Simulation summary

We ran PBE0-D3(BJ)//ωB97X-D3(BJ) on gaseous Ru(CO)(CNMe) (name: carbonyl(methyl isocyanide)ruthenium) (remark: a ground state's spin is unsure) and found that its electronic energy of the triplet relative to the singlet is 0.02 eV.